clean Ru(0001), surface Ru atom (bonded to 9 Ru, and to Si of the adsorbate; level with the adsorbate-free surface's top heavy atom; one of 3 alike) beside reacted SiCl2 (split into ClSi (on Ru) and Cl (on Ru)), θ = 0.99 nm⁻² / r²SCAN+rVV10 (remark: other products may be lower) / d_min(Ru–Ru): 2.59 Å / maximum bond distance r_max(Ru–Ru): 2.84 Å / distance from surface Ru to the bonded Si atom of the adsorbate: 2.36 Å